Simulation summary

With PW91, we obtain for a Sc2O3(11-20) slab [R3m] (10.2 Å film) (remark: doubtful: it includes the strain energy of another functional's geometry) a surface energy of 0.8 J/m².
With PBE, we obtain for a TaNbGa6(010) slab [C2/m] (7.7 Å film) a surface energy of 1.4 J/m².
Calculations on a NbRuCoAl(110) slab [P4mm] (8.7 Å film) with PBEsol yield a surface energy of 2.0 J/m².
With PBE, we obtain for a CuAl3(010) slab [R-3m] (4.2 Å film) (remark: doubtful: it includes the strain energy of another functional's geometry) a surface energy of 1.0 J/m².
Calculations on the (10-10) surface of Al2NP [R-3m] (5.5 Å film) with PET-OMAD-S (machine-learned potential) yield a surface energy of 0.8 J/m².
Calculations on a HfZrAu4(100) slab [C2/m] (4.4 Å film) with PET-OMAD-S (machine-learned potential) yield a surface energy of 1.5 J/m².
With PET-OMAD-S (machine-learned potential), we obtain for a PbSnSTe(11-20) slab [R3m] (8.6 Å film) a surface energy of 0.3 J/m².
Calculations on a Ti2CN(110) slab [P4/mmm] (4.2 Å film) with PET-MAD-S 1.6 (machine-learned potential) yield a surface energy of 1.8 J/m².